Calculated properties

Task: estimate the HSE06 result for δ-tungsten monocarbide.
Answer: electronic density of states near the Fermi level (within about 0.4 eV) 0.100 states/eV per atom

Q: What does r²SCAN give for a neutral Cd antisite on the Zr site (Cd_Zr) in Cd₃Zr [Pm3̄m] (32-atom cell)?
A: The electronic density of states near the Fermi level (within about 0.4 eV) is 0.656 states/eV per atom.

Q: What does r²SCAN give for Rh substituting for Co in TaIrCo4 [F-43m] (1 in 16)?
A: The electronic density of states near the Fermi level (within about 0.4 eV) is 0.977 states/eV per atom, the spin polarization near EF is -56.37 %, the net magnetic moment of the simulation cell (spin only) is 27.78 Bohr magnetons and the highest spin moment of any atom is 1.906 Bohr magnetons.

Q: What does AM05+SOC give for Sr substituting for La in MgLaRhGe2 [I-4m2] (1 in 5)?
A: The electronic density of states near the Fermi level (within about 0.4 eV) is 0.564 states/eV per atom.

Task: estimate the rev-vdW-DF2 result for Se₄SnV [P2/m].
Answer: electronic density of states near the Fermi level (within about 0.4 eV) 0.628 states/eV per atom, spin polarization near EF 29.59 % and highest spin moment of any atom 0.703 Bohr magnetons

Q: What does vdW-DF-C09 give for Ti replacing Hf (Ti_Hf) (16-fold site) in Cr₃Hf [C2/m] (1 in 9)?
A: The electronic density of states near the Fermi level (within about 0.4 eV) is 0.812 states/eV per atom.

Q: What does PBEsol give for a neutral Sb monovacancy (V_Sb) (site 3 of 3) in Ca₂Ni₃RhSb₄ [P4̄m2] (30-atom cell)?
A: The electronic density of states near the Fermi level (within about 0.4 eV) is 0.605 states/eV per atom.

Task: estimate the HSE06 result for Cu replacing Ni (Cu_Ni) in In₂NiTe₄ [I4̄] (1 in 5).
Answer: electronic density of states near the Fermi level (within about 0.4 eV) 0.337 states/eV per atom

Task: estimate the r²SCAN+SOC result for As replacing Bi (As_Bi) in BiIn₂Pt₉ [P4/mmm] (1 in 4).
Answer: electronic density of states near the Fermi level (within about 0.4 eV) 0.461 states/eV per atom

Task: estimate the r²SCAN result for EuFe₄P₁₂ [Im3̄].
Answer: electronic density of states near the Fermi level (within about 0.4 eV) 0.377 states/eV per atom, spin polarization near EF 62.87 % and highest spin moment of any atom 6.334 Bohr magnetons

Q: What does TM give for Hf3Fe4In [C2/m]?
A: The electronic density of states near the Fermi level (within about 0.4 eV) is 0.998 states/eV per atom.

Task: estimate the rev-vdW-DF2 result for Ge replacing Ga (Ge_Ga) (next to 12 Ga) in AgGa₇ [Fm3̄m] (1 in 28) (remark: doubtful).
Answer: electronic density of states near the Fermi level (within about 0.4 eV) 0.427 states/eV per atom

Q: What does PBEsol give for Ag replacing Co (Ag_Co) in Heusler Co₂FeGe (1 in 16)?
A: The electronic density of states near the Fermi level (within about 0.4 eV) is 1.042 states/eV per atom, the spin polarization near EF is -63.44 %, the net magnetic moment of the simulation cell (spin only) is 41.87 Bohr magnetons and the highest spin moment of any atom is 2.815 Bohr magnetons.

Q: What does HSE06 give for Zn replacing Cu (Zn_Cu) (site 2 of 3) in Al₆Co₂Cu₃Ni [Cm] (1 in 9)?
A: The electronic density of states near the Fermi level (within about 0.4 eV) is 0.187 states/eV per atom, the spin polarization near EF is -14.55 % and the highest spin moment of any atom is 1.478 Bohr magnetons.

Task: estimate the HSE06 result for a neutral Ta antisite on the Al site (Ta_Al) (site 2 of 4) in Al₄Pt₂TaTi [Pmm2] (32-atom cell).
Answer: electronic density of states near the Fermi level (within about 0.4 eV) 0.412 states/eV per atom

Q: What does r²SCAN+rVV10 give for a neutral Zr monovacancy (V_Zr) (15-fold site) in NiSb₄SnZr₁₀ [C2] (32-atom cell)?
A: The electronic density of states near the Fermi level (within about 0.4 eV) is 0.831 states/eV per atom.

Task: estimate the r²SCAN result for ordered Hf₂.₅Zr₀.₅AlC [Amm2].
Answer: electronic density of states near the Fermi level (within about 0.4 eV) 0.524 states/eV per atom and mixing enthalpy with respect to Cmcm Zr₃AlC and Cmcm Hf₃AlC 0.105 meV atom⁻¹

Q: What does PBEsol give for H replacing C (H_C) (next to 5 Ti and 1 Zr) in CNTiZr [P4mm] (1 in 8)?
A: The electronic density of states near the Fermi level (within about 0.4 eV) is 0.329 states/eV per atom.

Q: What does SG4 give for F replacing B (F_B) in yttrium hexaboride [Pm3̄m] (1 in 24)?
A: The electronic density of states near the Fermi level (within about 0.4 eV) is 0.135 states/eV per atom.

Q: What does r²SCAN give for C₆MoNb₅ [P6̄2m]?
A: The electronic density of states near the Fermi level (within about 0.4 eV) is 0.686 states/eV per atom, the GH is 116.5 GPa, the Hill Young's modulus EH is 308.3 GPa, the mixing enthalpy with respect to P6̄m2 MoC and P6̄m2 NbC is 10.61 meV atom⁻¹, the νH is 0.323 and the longitudinal wave speed cL in a polycrystal is 7.613 km/s.

Task: estimate the r²SCAN result for Na substituting for Cu in Pt7Cu [Fm-3m] (1 in 4).
Answer: electronic density of states near the Fermi level (within about 0.4 eV) 1.092 states/eV per atom

Task: estimate the PBEsol result for Hf replacing Ta (Hf_Ta) in In₂NbSe₆Ta₂ [C2] (1 in 6).
Answer: electronic density of states near the Fermi level (within about 0.4 eV) 0.355 states/eV per atom

Task: estimate the PBEsol result for IrNi₂Sc₄Zn [R3̄m].
Answer: electronic density of states near the Fermi level (within about 0.4 eV) 0.656 states/eV per atom

Task: estimate the r²SCAN result for a neutral He interstitial defect (Heᵢ) in Al₇Cr [Fm3̄m] (32-atom cell) (remark: doubtful: this method may have relaxed the cell to another structure than the given one).
Answer: electronic density of states near the Fermi level (within about 0.4 eV) 0.391 states/eV per atom, spin polarization near EF -0.59 %, net magnetic moment of the simulation cell (spin only) 13.29 Bohr magnetons and highest spin moment of any atom 3.313 Bohr magnetons

Q: What does r²SCAN give for Ge replacing Ga (Ge_Ga) in Al₅Ga [P3̄m1] (1 in 4)?
A: The electronic density of states near the Fermi level (within about 0.4 eV) is 0.382 states/eV per atom.

Task: estimate the GAM result for a neutral N monovacancy (v_N) (site 3 of 3) in C₂N₃Nb₄V [P3m1] (40-atom cell).
Answer: electronic density of states near the Fermi level (within about 0.4 eV) 0.504 states/eV per atom

Task: estimate the r²SCAN result for Ge replacing C (Ge_C) in MAX-phase CGaTa₂ (1 in 8).
Answer: electronic density of states near the Fermi level (within about 0.4 eV) 0.384 states/eV per atom

Task: estimate the LDA result for a neutral Se monovacancy (V_Se) (site 4 of 4) in NaSe₈Ti₅ [C2/m] (28-atom cell).
Answer: electronic density of states near the Fermi level (within about 0.4 eV) 0.757 states/eV per atom

Q: What does rev-vdW-DF2 give for Al₂Pd [Pnma]?
A: The electronic density of states near the Fermi level (within about 0.4 eV) is 0.245 states/eV per atom.

Q: What does r²SCAN+SOC give for a neutral Ge vacancy (site 3 of 4) in SnSi5C2Ge4 [P3m1] (36-atom cell)?
A: The electronic density of states near the Fermi level (within about 0.4 eV) is 0.180 states/eV per atom.

Q: What does EV93 give for Cd replacing Pt (Cd_Pt) in L1₁-ordered CuPt (6.25% Cd)?
A: The electronic density of states near the Fermi level (within about 0.4 eV) is 0.497 states/eV per atom.

Task: estimate the vdW-DF3-opt2 result for V substituting for Rh in Rh [Fm-3m] (3.7% V).
Answer: electronic density of states near the Fermi level (within about 0.4 eV) 1.269 states/eV per atom